At the r²SCAN level, Br|Ge3|CN at −1.1% strain with 19×10¹² electrons per cm² shows a bandgap Stark shift of 14 meV and a t_CET of 1.48 nm. According to r²SCAN, GdCoIn5 (space group P4/mmm) has a volume per atom of 22.2 Å³/atom. At the VASP (PBEsol with hybrid band edges) level, aluminum-doped GeO₂ with a dopant concentration of 10^15.6 cm⁻³, annealed at 1000 °C after growth at 1000 °C, an anion share of 1 and a hydrogen partial pressure of 10^0 bar (remark: hydrogen from H2 or its compound with the anion, whichever gives it the lower chemical potential) shows an acceptor level EA of 0.313 eV. At the r2SCAN+D4 level, NbIO6 (space group P21/c) shows a computed band gap of 2.13 eV.